Relaxed structures from a DFT study of interstitial Si at the Si core of the Lomer edge dislocation in SiC (F-43m)

They can include metastable forms and reference structures, such as a clean host or a free molecule. Learned potentials proposed many of the starting structures, and made any amorphous part.

The defect in the dipole's cell (C280Si281, charge +1, net moment 1 μB), relaxed in r2SCAN:
561
Lattice="15.3561 -15.482 -1.5404 15.3562 15.482 1.5401 0 0 12.3218" pbc="T T T"
Si 15.253 -13.836 -0.002
C 13.882 -12.65 0.001
C 16.897 -12.736 -0.002
Si 18.83 -9.454 0
Si 15.741 -9.394 0.001
Si 12.733 -9.31 0.001
Si 9.73 -9.198 0.001
C 20.449 -8.379 -0.001
C 14.273 -8.255 0.001
C 17.316 -8.312 0.001
C 8.192 -8.181 0.001
C 11.269 -8.193 0.001
Si 6.645 -5.151 0.001
Si 9.722 -5.144 0.001
Si 12.73 -5.052 0.001
Si 15.738 -4.989 0.001
Si 18.831 -4.96 0.001
Si 21.97 -4.892 0.002
Si 25.116 -4.887 0.003
C 8.182 -4.154 0.001
C 5.163 -4.057 0.001
C 11.184 -4.025 0.001
C 14.169 -3.899 0.001
C 17.226 -3.867 0.001
C 20.347 -3.802 0.001
C 26.732 -3.8 0.002
C 23.54 -3.703 0.002
Si 6.834 -1.029 0.001
Si 9.401 -0.953 0.003
Si 3.869 -0.875 -0.003
Si 12.273 -0.673 0.002
Si 1.002 -0.622 0.001
Si 15.295 -0.585 0.001
Si 18.381 -0.52 0.001
Si 28.674 -0.53 0.001
Si 21.558 -0.367 0.001
Si 25.514 -0.369 0.001
Si 5.785 1.189 1.42
C 8.694 2.538 1.411
C 15.026 -14.919 1.541
Si 14.058 -11.563 1.541
Si 17.1 -11.642 1.538
C 18.755 -10.58 1.535
C 15.653 -10.488 1.541
C 12.671 -10.365 1.542
Si 8.19 -7.17 1.541
Si 11.27 -7.173 1.541
Si 14.284 -7.186 1.541
Si 17.328 -7.2 1.541
Si 20.445 -7.224 1.54
C 6.644 -6.16 1.541
C 9.734 -6.156 1.541
C 12.773 -6.1 1.54
C 15.791 -6.082 1.541
C 18.876 -6.091 1.541
C 21.993 -6.052 1.543
Si 8.173 -3.148 1.53
Si 5.206 -3.028 1.543
Si 11.114 -2.975 1.533
Si 14.057 -2.819 1.544
Si 17.114 -2.765 1.542
Si 20.266 -2.675 1.542
Si 26.806 -2.677 1.543
Si 23.537 -2.546 1.542
C 6.743 -2.035 1.538
C 9.566 -1.978 1.523
C 12.46 -1.747 1.543
C 15.485 -1.672 1.542
C 18.576 -1.618 1.542
C 28.487 -1.626 1.543
C 21.777 -1.486 1.542
C 25.295 -1.488 1.542
Si 2.913 1.546 1.532
Si 10.362 1.51 1.532
Si 13.426 1.611 1.542
Si 16.466 1.663 1.541
Si 19.462 1.759 1.541
Si 27.622 1.755 1.54
Si 22.26 2.088 1.542
Si 24.829 2.086 1.539
C 4.629 2.612 1.527
C 11.774 2.69 1.541
C 14.841 2.767 1.541
C 17.852 2.835 1.541
C 20.714 3.055 1.542
C 26.375 3.055 1.541
C 23.546 3.327 1.541
Si 6.652 5.925 1.54
Si 12.95 6.062 1.549
Si 16.011 6.094 1.543
Si 19.011 6.172 1.542
Si 22.011 6.284 1.541
C 8.215 7.106 1.545
C 14.447 7.191 1.545
C 17.473 7.228 1.542
C 20.473 7.288 1.541
Si 18.979 10.406 1.541
Si 12.898 10.529 1.544
Si 15.972 10.473 1.542
C 17.525 11.544 1.541
C 14.49 11.607 1.542
C 3.809 -1.855 1.577
Si 9.832 6.015 1.566
C 11.351 7.168 1.557
Si 8.28 3.556 3.048
C 6.62 4.72 3.049
Si 15.289 -13.83 3.08
C 13.903 -12.652 3.081
C 16.947 -12.735 3.079
Si 18.826 -9.46 3.078
Si 15.741 -9.396 3.081
Si 12.733 -9.311 3.082
Si 9.73 -9.198 3.082
C 20.442 -8.386 3.076
C 14.272 -8.256 3.081
C 17.315 -8.315 3.08
C 8.192 -8.181 3.082
C 11.268 -8.193 3.082
Si 6.651 -5.147 3.08
Si 9.723 -5.138 3.078
Si 12.729 -5.049 3.077
Si 15.739 -4.99 3.082
Si 18.831 -4.962 3.082
Si 21.969 -4.894 3.083
Si 25.114 -4.889 3.085
C 5.171 -4.056 3.084
C 8.186 -4.144 3.073
C 11.185 -4.021 3.072
C 14.171 -3.9 3.083
C 17.226 -3.868 3.082
C 20.346 -3.803 3.082
C 26.733 -3.8 3.085
C 23.539 -3.704 3.083
Si 7.003 -1.026 3.08
Si 9.327 -0.973 3.079
Si 4.083 -0.738 3.089
Si 12.229 -0.662 3.083
Si 1.068 -0.611 3.081
Si 15.28 -0.584 3.083
Si 18.375 -0.52 3.082
Si 28.699 -0.527 3.081
Si 21.558 -0.368 3.082
Si 25.522 -0.369 3.081
C 5.779 0.318 3.077
C 10.521 0.409 3.069
C 2.732 0.481 3.081
C 13.616 0.52 3.081
C 16.693 0.575 3.082
C 19.778 0.671 3.082
C 27.304 0.67 3.082
C 22.727 1.07 3.083
C 24.359 1.07 3.08
Si 4.885 3.72 3.067
Si 11.54 3.78 3.085
Si 14.651 3.858 3.082
Si 17.683 3.923 3.081
Si 20.622 4.106 3.082
Si 26.474 4.106 3.081
Si 23.548 4.291 3.081
C 9.835 4.797 3.075
C 13.018 4.941 3.086
C 16.097 5.003 3.083
C 19.071 5.118 3.082
C 22.022 5.279 3.082
C 25.074 5.279 3.082
Si 8.196 8.266 3.086
Si 11.315 8.293 3.095
Si 14.412 8.291 3.088
Si 17.448 8.289 3.084
Si 20.465 8.305 3.082
C 9.745 9.439 3.086
C 12.869 9.411 3.09
C 15.939 9.393 3.087
C 18.955 9.368 3.083
Si 17.605 12.596 3.103
Si 14.588 12.702 3.085
C 16.2 13.776 3.086
C 15.046 -14.915 4.621
Si 14.063 -11.563 4.622
Si 17.109 -11.64 4.621
C 18.754 -10.578 4.621
C 15.656 -10.49 4.622
C 12.673 -10.366 4.622
Si 8.193 -7.168 4.621
Si 11.27 -7.17 4.621
Si 14.283 -7.185 4.621
Si 17.328 -7.202 4.622
Si 20.445 -7.231 4.622
C 6.649 -6.158 4.621
C 9.734 -6.151 4.62
C 12.772 -6.097 4.619
C 15.792 -6.083 4.622
C 18.877 -6.094 4.622
C 21.992 -6.058 4.622
Si 8.188 -3.147 4.617
Si 5.239 -3.017 4.623
Si 11.121 -2.983 4.618
Si 14.053 -2.815 4.623
Si 17.112 -2.764 4.622
Si 20.265 -2.675 4.622
Si 26.815 -2.673 4.622
Si 23.539 -2.545 4.622
C 6.758 -2.037 4.619
C 9.598 -2.005 4.609
C 3.893 -1.788 4.632
C 12.457 -1.743 4.621
C 15.482 -1.671 4.622
C 18.573 -1.617 4.622
C 28.507 -1.62 4.622
C 21.777 -1.486 4.622
C 25.304 -1.486 4.622
Si 6.179 1.409 4.598
Si 10.174 1.452 4.619
Si 3.01 1.576 4.617
Si 13.36 1.603 4.622
Si 16.442 1.663 4.621
Si 19.453 1.759 4.621
Si 27.636 1.756 4.621
Si 22.259 2.087 4.623
Si 24.832 2.087 4.62
C 8.232 2.393 4.594
C 4.752 2.636 4.615
C 11.631 2.665 4.62
C 14.79 2.763 4.622
C 17.833 2.834 4.622
C 20.709 3.053 4.622
C 26.383 3.053 4.621
C 23.546 3.325 4.621
Si 6.636 5.905 4.613
Si 9.777 5.943 4.625
Si 12.926 6.048 4.627
Si 16 6.091 4.624
Si 19.006 6.17 4.622
Si 22.01 6.283 4.622
C 8.195 7.085 4.619
C 11.314 7.129 4.626
C 14.431 7.181 4.626
C 17.466 7.224 4.623
C 20.471 7.286 4.622
Si 18.985 10.407 4.625
Si 12.899 10.53 4.628
Si 15.975 10.473 4.632
C 17.529 11.54 4.64
C 14.494 11.609 4.628
Si 15.289 -13.83 6.163
C 13.903 -12.652 6.162
C 16.947 -12.735 6.164
Si 18.826 -9.46 6.165
Si 15.74 -9.395 6.162
Si 12.732 -9.309 6.161
Si 9.73 -9.197 6.161
C 20.442 -8.386 6.168
C 14.271 -8.254 6.161
C 17.315 -8.314 6.163
C 8.193 -8.179 6.161
C 11.268 -8.191 6.161
Si 6.656 -5.145 6.161
Si 9.727 -5.138 6.162
Si 12.732 -5.051 6.162
Si 15.738 -4.989 6.162
Si 18.831 -4.962 6.162
Si 21.969 -4.894 6.161
Si 25.117 -4.888 6.16
C 5.175 -4.056 6.161
C 8.191 -4.146 6.161
C 11.193 -4.027 6.162
C 14.171 -3.899 6.162
C 17.227 -3.868 6.162
C 20.347 -3.803 6.161
C 26.738 -3.799 6.16
C 23.541 -3.704 6.161
Si 7.028 -1.031 6.161
Si 9.334 -1.005 6.162
Si 4.144 -0.697 6.16
Si 12.215 -0.663 6.162
Si 1.096 -0.599 6.162
Si 15.271 -0.582 6.162
Si 18.371 -0.519 6.162
Si 28.712 -0.523 6.161
Si 21.557 -0.367 6.162
Si 25.526 -0.369 6.161
C 5.87 0.368 6.16
C 10.496 0.394 6.163
C 2.772 0.498 6.161
C 13.599 0.521 6.162
C 16.684 0.577 6.162
C 19.773 0.672 6.162
C 27.314 0.671 6.162
C 22.728 1.069 6.163
C 24.361 1.07 6.16
Si 8.204 3.559 6.163
Si 4.896 3.742 6.161
Si 11.495 3.766 6.163
Si 14.63 3.855 6.162
Si 17.674 3.922 6.162
Si 20.619 4.105 6.162
Si 26.475 4.105 6.162
Si 23.548 4.291 6.162
C 6.602 4.747 6.162
C 9.796 4.773 6.163
C 12.992 4.926 6.162
C 16.084 4.998 6.162
C 19.067 5.116 6.162
C 22.021 5.278 6.162
C 25.075 5.278 6.162
Si 8.189 8.253 6.163
Si 11.301 8.275 6.163
Si 14.407 8.286 6.165
Si 17.448 8.288 6.163
Si 20.468 8.305 6.162
C 9.74 9.431 6.163
C 12.862 9.402 6.164
C 15.937 9.388 6.167
C 18.957 9.366 6.163
Si 17.656 12.635 6.168
Si 14.611 12.712 6.163
C 16.238 13.794 6.164
C 15.026 -14.92 7.702
Si 14.058 -11.562 7.702
Si 17.1 -11.641 7.704
C 18.755 -10.58 7.708
C 15.653 -10.488 7.702
C 12.671 -10.365 7.701
Si 8.193 -7.168 7.702
Si 11.27 -7.17 7.703
Si 14.283 -7.184 7.703
Si 17.328 -7.2 7.702
Si 20.445 -7.225 7.703
C 6.65 -6.158 7.702
C 9.735 -6.151 7.704
C 12.772 -6.097 7.704
C 15.792 -6.082 7.702
C 18.876 -6.091 7.703
C 21.994 -6.052 7.701
Si 8.187 -3.147 7.706
Si 5.239 -3.018 7.698
Si 11.121 -2.984 7.706
Si 14.053 -2.815 7.702
Si 17.112 -2.764 7.701
Si 20.266 -2.675 7.701
Si 26.816 -2.675 7.7
Si 23.54 -2.546 7.701
C 6.758 -2.038 7.703
C 9.598 -2.006 7.714
C 3.892 -1.789 7.689
C 12.457 -1.744 7.703
C 15.481 -1.671 7.702
C 18.573 -1.617 7.702
C 28.507 -1.621 7.7
C 21.777 -1.486 7.702
C 25.304 -1.486 7.701
Si 6.18 1.41 7.721
Si 10.174 1.451 7.707
Si 3.01 1.576 7.705
Si 13.36 1.603 7.703
Si 16.441 1.663 7.702
Si 19.453 1.759 7.702
Si 27.636 1.756 7.702
Si 22.259 2.087 7.703
Si 24.832 2.086 7.701
C 8.228 2.392 7.733
C 4.752 2.636 7.707
C 11.63 2.665 7.705
C 14.789 2.763 7.703
C 17.833 2.834 7.702
C 20.709 3.053 7.702
C 26.383 3.053 7.702
C 23.546 3.325 7.702
Si 6.635 5.905 7.711
Si 9.775 5.941 7.701
Si 12.925 6.046 7.698
Si 16 6.09 7.701
Si 19.008 6.17 7.701
Si 22.012 6.283 7.701
C 8.195 7.085 7.707
C 11.313 7.127 7.7
C 14.429 7.178 7.7
C 17.467 7.222 7.701
C 20.473 7.286 7.701
Si 18.993 10.409 7.701
Si 12.905 10.532 7.698
Si 15.986 10.481 7.7
C 14.504 11.613 7.7
C 17.549 11.557 7.701
Si 15.252 -13.837 9.245
C 13.882 -12.65 9.242
C 16.898 -12.735 9.245
Si 18.83 -9.454 9.243
Si 15.741 -9.393 9.242
Si 12.733 -9.31 9.242
Si 9.73 -9.198 9.242
C 20.449 -8.379 9.245
C 14.272 -8.255 9.242
C 17.316 -8.312 9.242
C 8.193 -8.18 9.242
C 11.269 -8.192 9.242
Si 6.652 -5.147 9.243
Si 9.723 -5.139 9.246
Si 12.729 -5.049 9.247
Si 15.738 -4.989 9.242
Si 18.831 -4.96 9.242
Si 21.971 -4.892 9.241
Si 25.118 -4.887 9.239
C 5.172 -4.057 9.238
C 14.17 -3.9 9.242
C 17.226 -3.867 9.242
C 20.347 -3.802 9.242
C 26.736 -3.8 9.24
C 23.541 -3.703 9.241
Si 7.003 -1.028 9.241
Si 9.326 -0.974 9.245
Si 4.082 -0.74 9.231
Si 12.228 -0.663 9.242
Si 1.067 -0.613 9.242
Si 15.279 -0.584 9.241
Si 18.375 -0.52 9.242
Si 28.699 -0.528 9.242
Si 21.558 -0.368 9.242
Si 25.522 -0.37 9.242
C 5.78 0.318 9.241
C 2.732 0.481 9.241
C 13.614 0.52 9.244
C 16.692 0.575 9.242
C 19.777 0.671 9.242
C 27.304 0.669 9.242
C 22.727 1.069 9.243
C 24.359 1.069 9.241
Si 11.536 3.778 9.241
Si 14.649 3.857 9.242
Si 17.683 3.923 9.242
Si 20.622 4.106 9.242
Si 26.474 4.106 9.242
Si 23.548 4.291 9.242
C 13.016 4.939 9.239
C 16.096 5.002 9.241
C 19.072 5.117 9.242
C 22.023 5.279 9.242
C 25.074 5.279 9.241
Si 8.196 8.266 9.239
Si 11.316 8.293 9.23
Si 14.413 8.289 9.235
Si 17.451 8.288 9.239
Si 20.469 8.306 9.241
C 9.747 9.439 9.238
C 12.871 9.411 9.234
C 15.941 9.39 9.234
C 18.959 9.366 9.239
Si 17.656 12.634 9.234
Si 14.611 12.71 9.239
C 16.238 13.793 9.239
C 8.186 -4.144 9.251
C 11.185 -4.021 9.252
C 10.518 0.408 9.256
Si 8.272 3.554 9.28
Si 4.885 3.721 9.255
C 6.618 4.721 9.275
C 9.831 4.793 9.253
C 3.808 -1.858 10.743
C 14.975 -14.926 10.782
Si 14.055 -11.563 10.782
Si 17.093 -11.642 10.782
C 18.762 -10.572 10.782
C 15.651 -10.485 10.782
C 12.669 -10.364 10.782
Si 8.191 -7.17 10.783
Si 11.27 -7.173 10.783
Si 14.284 -7.186 10.783
Si 17.329 -7.199 10.782
Si 20.447 -7.221 10.783
C 6.645 -6.16 10.782
C 9.734 -6.156 10.783
C 12.773 -6.1 10.784
C 15.791 -6.082 10.782
C 18.877 -6.089 10.782
C 21.996 -6.05 10.783
Si 8.173 -3.148 10.793
Si 5.206 -3.028 10.779
Si 11.113 -2.975 10.792
Si 14.056 -2.819 10.781
Si 17.113 -2.765 10.782
Si 20.266 -2.675 10.782
Si 26.806 -2.677 10.781
Si 23.538 -2.545 10.782
C 6.743 -2.035 10.785
C 9.566 -1.977 10.802
C 12.459 -1.746 10.782
C 15.484 -1.672 10.782
C 18.576 -1.618 10.782
C 28.487 -1.627 10.781
C 21.778 -1.486 10.782
C 25.296 -1.488 10.782
Si 2.912 1.544 10.791
Si 10.353 1.504 10.796
Si 13.422 1.61 10.783
Si 16.465 1.663 10.783
Si 19.462 1.758 10.782
Si 27.622 1.755 10.783
Si 22.26 2.087 10.783
Si 24.829 2.086 10.782
C 4.633 2.614 10.796
C 11.764 2.689 10.786
C 14.838 2.767 10.783
C 17.851 2.835 10.782
C 20.714 3.055 10.782
C 26.376 3.055 10.782
C 23.546 3.326 10.782
Si 6.652 5.924 10.786
Si 9.831 6.015 10.759
Si 12.95 6.061 10.775
Si 16.012 6.094 10.78
Si 19.012 6.171 10.781
Si 22.013 6.284 10.782
C 8.214 7.106 10.78
C 11.351 7.167 10.766
C 14.447 7.19 10.778
C 17.474 7.227 10.78
C 20.475 7.287 10.781
Si 18.986 10.406 10.778
Si 12.902 10.53 10.777
Si 15.976 10.472 10.771
C 17.529 11.538 10.762
C 14.496 11.608 10.777
Si 5.782 1.187 10.892
C 8.673 2.528 10.926
C 5.394 0.068 12.316
C 2.617 0.448 12.323
C 10.599 0.407 12.325
C 13.646 0.52 12.323
C 16.706 0.574 12.323
C 19.782 0.67 12.323
C 27.284 0.668 12.323
C 22.725 1.071 12.324
C 24.353 1.069 12.321
Si 4.883 3.718 12.324
Si 8.514 3.827 12.326
Si 11.608 3.803 12.324
Si 14.678 3.861 12.323
Si 17.694 3.923 12.323
Si 20.626 4.106 12.323
Si 26.472 4.106 12.322
Si 23.549 4.292 12.322
C 6.683 4.751 12.325
C 9.973 4.952 12.322
C 13.061 4.96 12.323
C 16.114 5.008 12.323
C 19.078 5.12 12.323
C 22.025 5.28 12.322
C 25.074 5.28 12.322
Si 8.202 8.27 12.323
Si 11.319 8.296 12.322
Si 14.416 8.291 12.321
Si 17.45 8.289 12.321
Si 20.466 8.305 12.322
C 9.749 9.441 12.323
C 12.872 9.411 12.322
C 15.941 9.394 12.319
C 18.956 9.369 12.321
Si 17.604 12.594 12.299
Si 14.588 12.702 12.32
C 16.2 13.776 12.318
Si 7.736 1.534 12.363
